First-principles data

InAlSn2O6 (space group R3), -0.5% biaxial strain in the (0001) plane | PET-OMat-S+D3(BJ) (machine-learned potential) | atomic volume: 12.4 A^3/atom
Ge4 Hf1 N8 Si1 (space group R3m) | r²SCAN | atomic volume: 10.3 A^3/atom
Ge1 Mg2 O6 Si1 (space group Cc), +1.2% [010] uniaxial strain | SevenNet-l3i5 (machine-learned potential) | atomic volume: 11.8 A^3/atom
Pb6S5Se (space group C2/m), -3% biaxial strain in the (100) plane | GGA-PBEsol | atomic volume: 25.2 A^3/atom